Formula & Symmetry & Theory & Result \\
\hline
Ir$_{4}$Zn$_{3}$Ga & I4/mmm & r²SCAN & average QTAIM atomic volume of Ir 17.6 Å³; average QTAIM atomic volume of Zn 9.5 Å³; average QTAIM atomic volume of Ga 9.7 Å³ \\
Mg2Pd3Ag3 & Pmmm & r²SCAN & average QTAIM atomic volume of Mg 5.7 Å³; average QTAIM atomic volume of Pd 20.3 Å³; average QTAIM atomic volume of Ag 18.8 Å³ \\
La$_{2}$InSb & Cmcm & r2SCAN+rVV10 & average QTAIM atomic volume of La 26.2 Å³; average QTAIM atomic volume of In 38.2 Å³; average QTAIM atomic volume of Sb 46.2 Å³ \\
WCoNi & Imm2 & r²SCAN & average QTAIM atomic volume of W 14.2 Å³; average QTAIM atomic volume of Co 11.3 Å³; average QTAIM atomic volume of Ni 11.4 Å³ \\
WRu3 & Imm2 & r²SCAN & average QTAIM atomic volume of W 13.5 Å³; average QTAIM atomic volume of Ru 14.3 Å³ \\
Zr$_{3}$CrAl$_{3}$Ge$_{2}$ & P$\bar{6}$2m & r²SCAN & average QTAIM atomic volume of Zr 15.8 Å³; average QTAIM atomic volume of Cr 20.6 Å³; average QTAIM atomic volume of Al 12.4 Å³; average QTAIM atomic volume of Ge 26.0 Å³ \\
Y2IrCu2 & C2/c & r²SCAN & average QTAIM atomic volume of Y 15.8 Å³; average QTAIM atomic volume of Ir 28.4 Å³; average QTAIM atomic volume of Cu 18.0 Å³ \\
OsSi$_{2}$ & C2/m & r²SCAN & average QTAIM atomic volume of Os 19.2 Å³; average QTAIM atomic volume of Si 11.6 Å³ \\
Pd6In2H & Fm-3m & r²SCAN & average QTAIM atomic volume of Pd 16.2 Å³; average QTAIM atomic volume of In 14.8 Å³; average QTAIM atomic volume of H 2.9 Å³ \\
Y2CoRhAl4 & Amm2 & r²SCAN & average QTAIM atomic volume of Y 16.0 Å³; average QTAIM atomic volume of Co 28.0 Å³; average QTAIM atomic volume of Rh 32.6 Å³; average QTAIM atomic volume of Al 13.4 Å³ \\
CaNi$_{2}$Zn$_{3}$ & P6/mmm & r²SCAN & average QTAIM atomic volume of Ca 13.2 Å³; average QTAIM atomic volume of Ni 15.7 Å³; average QTAIM atomic volume of Zn 15.9 Å³ \\
WTe$_{3}$ & P2$_{1}$/c & r2SCAN+rVV10 & average QTAIM atomic volume of W 16.7 Å³; average QTAIM atomic volume of Te 31.5 Å³ \\